Calculated properties

* amorphous Al2O3 with 7.2 F atoms/nm², surface O atom (bonded to 2 Al, and to Hf of the adsorbate; 2.1 Å below the adsorbate-free surface's top heavy atom) beside intact adsorbed HfCl4, coverage 0.90 per nm²: r2SCAN on r2SCAN+rVV10 geometries (remark: one small patch, and a learned potential made the glass; the surface is metastable, as it has a lower form; at best metastable, as a reacted form is lower) ground-state Bader charge of O -1.61 e, Bader atomic charge q(O) in the core-hole final state, hole charge counted -0.92 e